TaSbO$_5$ (space group I4mm), at p = 4 GPa
functional: HSE06@PBE
computed E$_{gap}$: 3.98 eV

Cs2AgYCl6 (space group Fm-3m), +4.5% uniaxial strain along [001], other dimensions held
functional: PBEsol
reciprocal of the direction-averaged inverse hole effective mass: 0.826 m₀
strain energy per atom: 6.078 meV per atom
tension-positive uniaxial stress: 1.399 GPa

Fe$_2$Co$_4$PbSi (space group R$\bar{3}$m), ε$_{biax}$ = -1% in the (0001) plane
functional: PBE
total magnetic moment per atom: 1.16 μB per atom

AgCuSn (space group I4/mmm), +2% [110] uniaxial strain
functional: r²SCAN
lattice parameter a: 4.214 Å
lattice parameter c: 12.54 Å
crystal density: 8.659 g/cm³
average nearest-neighbor distance ⟨d$_{NN}$⟩: 2.709 Å
d$_{min}$(Ag–first shell): 2.689 Å
d$_{max}$ from Ag to its first coordination shell: 3.019 Å

cubic potassium cadmium fluoride (space group Pm$\bar{3}$m), at p = 12 GPa
functional: r²SCAN
remark: doubtful
reciprocal of the direction-averaged inverse hole effective mass: 0.897 m₀

WMoO$_6$ (space group P4cc), ε$_{biax}$ = -0.5% in the (100) plane
functional: CHGNet 0.3.0 (machine-learned potential)
remark: without LO-TO splitting
highest optical phonon frequency at Γ: 994 1/cm

GeTi3O8 (space group P312), -4.5% uniaxial strain along [0001]
functional: LDA
electron effective mass: 1.50 m₀

NiAgAl$_2$ (space group R3m), ε$_{biax}$ = -3% in the (0001) plane
functional: PBE
ε$_⊥$ (normal to the (0001) plane): 2.025 %

cubic double perovskite ScPb$_2$TaO$_6$
functional: PBEsol
heat of formation: -2.39 eV per atom

HfSnS$_2$Se$_2$ (space group P3m1), ε$_{biax}$ = -3% in the (0001) plane
functional: PBEsol
electron effective mass: 0.39 m₀

Re$_4$S$_5$SeTe$_2$ (space group P3m1), at p = 2 GPa
functional: PBE+D3(BJ)
electronic density of states near the Fermi level (within about 0.4 eV): 0.670 states/eV per atom

ScGaN$_2$ (space group P3m1), +3.6% shear deformation between [11$\bar{2}$0] and [0001]
functional: PBE
computed E$_{gap}$: 2.42 eV